Task: estimate the DFT (PBEsol) result for Zn2Si2PSbAs2 (C2, no. 5).
Answer: mean distance from As to its 4 nearest neighbours 2.420 Å and mean distance from Sb to its 4 nearest neighbours 2.573 Å

Task: estimate the DFT (r2SCAN) result for In6P4SbAs (Pm).
Answer: mean distance from As to its 4 nearest neighbours 2.631 Å and mean distance from Sb to its 4 nearest neighbours 2.775 Å

Q: What does DFT (r2SCAN) give for Ga2In8As3PSb6 (Pm, no. 6)?
A: The mean distance from As to its 4 nearest neighbours is 2.683 Å and the mean distance from P to its 4 nearest neighbours is 2.624 Å.

Task: estimate the DFT (r2SCAN) result for BaTiAs2O8 (P-3, no. 147) (remark: doubtful: two programs disagree under PBEsol).
Answer: mean distance from As to its 4 nearest neighbours 1.694 Å

Q: What does DFT (r2SCAN) give for Ca2La2Ir8As5P3 (Imm2, no. 44)?
A: The mean distance from As to its 4 nearest neighbours is 2.486 Å.

Task: estimate the DFT (r2SCAN) result for Mo2As2P (Imm2).
Answer: mean distance from As to its 4 nearest neighbours 2.506 Å

Q: What does DFT (r2SCAN) give for In3AlSbAs3 (Amm2)?
A: The mean distance from As to its 4 nearest neighbours is 2.624 Å.

Q: What does DFT (r2SCAN) give for B4Si4Ge4As3P (P2, no. 3)?
A: The mean distance from As to its 4 nearest neighbours is 2.415 Å and the mean distance from P to its 4 nearest neighbours is 2.363 Å.

Q: What does DFT (r2SCAN) give for BaVNiAsP (C2221, no. 20)?
A: The mean distance from As to its 4 nearest neighbours is 2.425 Å.